First-principles data

Crystal  Space group  Case  Theory  Remark  Result
ScZrRh2  Fm-3m  (110) surface, 6.8 Å film  HSE  -  electronic density of states near the Fermi level (within about 0.2 eV) 0.590 states/eV per atom
(110) MoNb2W surface  F-43m  6.8 Å thick film  DFT-LDA  doubtful  electronic density of states near the Fermi level (within about 0.2 eV) 1.071 states/eV per atom
(11-20) In3PSb2 surface  P-3m1  6.0 Å thick film  GGA-PBEsol  -  electronic density of states near the Fermi level (within about 0.2 eV) 0.464 states/eV per atom
(010) CoNiZr2 surface  P21/m  6.0 Å thick film  HSE  -  electronic density of states near the Fermi level (within about 0.2 eV) 0.529 states/eV per atom
(100) GeNiTa surface  Pnma  9.3 Å thick film  N12  -  electronic density of states near the Fermi level (within about 0.2 eV) 0.929 states/eV per atom
ZrNb2CrC4  R3m  (11-20) surface, 4.7 Å film  r²SCAN  -  electronic density of states near the Fermi level (within about 0.2 eV) 0.326 states/eV per atom; spin polarization ratio near the Fermi energy 25.66 %; largest local spin magnetic moment μ_spin 2.183 μ_B
(10-10) Cu2Ti surface  P6/mmm  10.9 Å thick film  mTASK  -  electronic density of states near the Fermi level (within about 0.2 eV) 0.653 states/eV per atom
(11-20) Nb2Ru surface  P-3m1  6.7 Å thick film  MS-PBEl  doubtful  electronic density of states near the Fermi level (within about 0.2 eV) 0.863 states/eV per atom
BiF2Sr2  -  (101) slab, film thickness ~8 Å, plane indexed on the ordered lattice  MS1  -  electronic density of states near the Fermi level (within about 0.2 eV) 0.254 states/eV per atom
SbVZr  I4/mmm  -  GGA-PBEsol  -  electronic density of states near the Fermi level (within about 0.2 eV) 0.630 states/eV per atom; VRH shear modulus G 50.75 GPa; Young's modulus (Voigt–Reuss–Hill average) 135.6 GPa; elastic modulus C11 166.1 GPa; elastic modulus C12 117.9 GPa; elastic modulus C13 112.0 GPa
(110) Ni4Ru surface  I4/m  11.9 Å thick film  r²SCAN  -  electronic density of states near the Fermi level (within about 0.2 eV) 1.566 states/eV per atom
(010) BiInS2 surface  C2/m  9.3 Å thick film  DFT-LDA  -  electronic density of states near the Fermi level (within about 0.2 eV) 0.152 states/eV per atom
ScHfCu  P4/nmm  (100) surface, 7.8 Å film  rev-vdW-DF2  -  electronic density of states near the Fermi level (within about 0.2 eV) 1.405 states/eV per atom
NiIn3  P42/mnm  (100) surface, 16.9 Å film  r²SCAN  -  electronic density of states near the Fermi level (within about 0.2 eV) 0.460 states/eV per atom
Sr2CaZn9  C2/m  (100) surface, 4.5 Å film  HSE  doubtful  electronic density of states near the Fermi level (within about 0.2 eV) 0.574 states/eV per atom
(11-20) Fe3MnNi surface  R3m  7.3 Å thick film  GGA-PBEsol  doubtful  electronic density of states near the Fermi level (within about 0.2 eV) 1.382 states/eV per atom; spin polarization ratio near the Fermi energy -12.12 %; largest local spin magnetic moment μ_spin 3.143 μ_B
YNiGe2  Cmcm  (100) surface, 8.1 Å film  DFT-LDA  -  electronic density of states near the Fermi level (within about 0.2 eV) 0.577 states/eV per atom
CMn2Zn  R-3m  -  HISS  -  electronic density of states near the Fermi level (within about 0.2 eV) 0.258 states/eV per atom; spin polarization ratio near the Fermi energy -6.94 %; largest local spin magnetic moment μ_spin 3.000 μ_B
HfPTe  Immm  -  GGA-PBEsol  -  electronic density of states near the Fermi level (within about 0.2 eV) 0.081 states/eV per atom; VRH shear modulus G 54.39 GPa; Young's modulus (Voigt–Reuss–Hill average) 134.0 GPa; Poisson's ratio (Hill) 0.232; longitudinal wave speed cL in a polycrystal 4.254 km s⁻¹; S-wave velocity of the polycrystalline material 2.514 km s⁻¹
(100) Hf2NiZr surface  Pnma  8.8 Å thick film  r²SCAN  -  electronic density of states near the Fermi level (within about 0.2 eV) 0.971 states/eV per atom
Al2Mo3Ti3  R32  -  GGA-PBEsol  -  electronic density of states near the Fermi level (within about 0.2 eV) 1.177 states/eV per atom; VRH shear modulus G 60.33 GPa; Young's modulus (Voigt–Reuss–Hill average) 161.9 GPa; elastic modulus C11 247.8 GPa; elastic modulus C12 133.6 GPa; elastic modulus C13 127.5 GPa
AlAuCaMg  C2/m  -  r2SCAN+rVV10  -  electronic density of states near the Fermi level (within about 0.2 eV) 0.405 states/eV per atom
Hf2Ni  I4/mcm  -  MS2  -  electronic density of states near the Fermi level (within about 0.2 eV) 1.003 states/eV per atom
(110) Al3Sc5 surface  P4/mmm  4.4 Å thick film  DFT-LDA  -  electronic density of states near the Fermi level (within about 0.2 eV) 1.587 states/eV per atom
(100) GeLa3S2 surface  Immm  8.5 Å thick film  MS0  -  electronic density of states near the Fermi level (within about 0.2 eV) 0.538 states/eV per atom
(110) MoNbW surface  I4mm  11.2 Å thick film  HSE  doubtful  electronic density of states near the Fermi level (within about 0.2 eV) 0.530 states/eV per atom
ZnIn8  -  (100) film, about 10 Å thick ({110} on the underlying cubic axes)  r²SCAN  -  electronic density of states near the Fermi level (within about 0.2 eV) 0.455 states/eV per atom
(110) Ag7Cu surface  P4/mmm  8.1 Å thick film  HSE  doubtful  electronic density of states near the Fermi level (within about 0.2 eV) 0.266 states/eV per atom
(001) Ni6RhZr2 surface  C2/m  6.0 Å thick film  BEEF-vdW  -  electronic density of states near the Fermi level (within about 0.2 eV) 1.604 states/eV per atom
Se3Sn2  P-3m1  -  HSE12s  -  electronic density of states near the Fermi level (within about 0.2 eV) 0.316 states/eV per atom
(11-20) C2Sn2Ta3Ti surface  P3m1  6.4 Å thick film  r²SCAN  -  electronic density of states near the Fermi level (within about 0.2 eV) 0.467 states/eV per atom
LaGa3  C2/m  (001) surface, 6.9 Å film  r²SCAN  -  electronic density of states near the Fermi level (within about 0.2 eV) 0.632 states/eV per atom